Computed values

Cu in Fm-3m, interstitial N next to a vacancy of Cu / RPBE (remark: not checked against measurements) / formation energy relative to that of N's most stable site: 0.70 eV
RuAl in Pm3̄m, defect formed when N substituted on the Al site rearranges / GGA-PBEsol (remark: not checked against measurements; a host atom left its site as it relaxed) / formation energy relative to that of N's most stable site (extreme Ru-rich limit, where a native defect costs no energy): 1.52 eV / formation energy relative to that of N's most stable site (extreme Al-rich limit, where a native defect costs no energy): 2.65 eV / formation energy relative to that of N's most stable site (chemical potentials midway between their two extremes): 2.08 eV
TiSi in Pnma, N–vacancy complex (Nᵢ–V_Ti) / RPBE (remark: not checked against measurements) / formation energy relative to that of N's most stable site (extreme Ti-rich limit, where a native defect costs no energy): 5.02 eV / formation energy relative to that of N's most stable site (extreme Si-rich limit, where a native defect costs no energy): 0.00 eV / formation energy relative to that of N's most stable site (chemical potentials midway between their two extremes): 1.82 eV